With rev-vdW-DF2, we obtain for SnMo$_3$Se$_2$Te$_6$ (Cm) a density of states within about 0.4 eV of the Fermi level of 0.355 states/eV per atom.

Calculations on Sn$_2$Se$_3$Te (P-3m1) with r2SCAN+D3(BJ) yield a density of states within about 0.4 eV of the Fermi level of 0.164 states/eV per atom.

Calculations on Ti$_8$C$_5$ (R-3m) with PBEsol yield a density of states within about 0.4 eV of the Fermi level of 0.508 states/eV per atom.

With LDA, we obtain for Ge$_2$Sc$_4$Se$_3$Te$_5$ (R3m) a density of states within about 0.4 eV of the Fermi level of 0.234 states/eV per atom.

With PBE, we obtain for TaNbN$_2$ (P3m1) a density of states within about 0.4 eV of the Fermi level of 0.438 states/eV per atom.

Calculations on Zr$_3$NbTi$_4$Si$_8$ (Pmm2) with revPBE yield a density of states within about 0.4 eV of the Fermi level of 0.577 states/eV per atom.

With PBE, we obtain for Nb$_4$VSi (P4/mcc) a density of states within about 0.4 eV of the Fermi level of 1.148 states/eV per atom.

With PBE, we obtain for NaLiV$_4$O$_8$ (F-43m) (in the unit cell of NaLiTi$_4$O$_8$) a density of states within about 0.4 eV of the Fermi level of 0.719 states/eV per atom, a spin polarisation near the Fermi level of 91.53 % and a largest spin moment on one atom of 1.436 μB.

Calculations on HfZr2CN2 (C2/c) with r2SCAN yield a density of states within about 0.4 eV of the Fermi level of 0.262 states/eV per atom.

Calculations on TaW$_3$S$_8$ (Cm) (biaxially strained by +2% in the (100) plane) with PBE+D3(BJ) (remark: doubtful) yield a density of states within about 0.4 eV of the Fermi level of 0.216 states/eV per atom.

With RPBE, we obtain for CoNi3Si8 (Pmmm) (+3.38% shear strain between [001] and [100]) a density of states within about 0.4 eV of the Fermi level of 0.228 states/eV per atom, an energy relative to the unstrained cell of 1.647 meV/atom and a shear stress of 1.167 GPa.

Calculations on cubic AlV$_2$O$_4$ (starting space group Imma) with r2SCAN (remark: not the ground state) yield a density of states within about 0.4 eV of the Fermi level of 0.435 states/eV per atom and a spin polarisation near the Fermi level of 99.50 %.

Calculations on Nb$_2$RuCo$_3$ (P6$_3$/mmc) with WC yield a density of states within about 0.4 eV of the Fermi level of 1.405 states/eV per atom, a spin polarisation near the Fermi level of -7.81 % and a largest spin moment on one atom of 0.460 μB.

With PBE, we obtain for La5Sn3 (P63/mcm) (on the lattice of La5Pb3) a density of states within about 0.4 eV of the Fermi level of 1.100 states/eV per atom.

With optB88-vdW, we obtain for TaMo$_3$S$_8$ (P-6m2) (biaxially strained by -1.5% in the (0001) plane) a density of states within about 0.4 eV of the Fermi level of 0.174 states/eV per atom.

With PBEsol, we obtain for CdMnSe$_2$ (R-3m) (biaxially strained by -1.2% in the (0001) plane) a density of states within about 0.4 eV of the Fermi level of 0.239 states/eV per atom, a largest spin moment on one atom of 4.149 μB, an energy relative to the unstrained cell of 1.853 meV/atom and a mean in-plane stress, positive in tension of -1.133 GPa.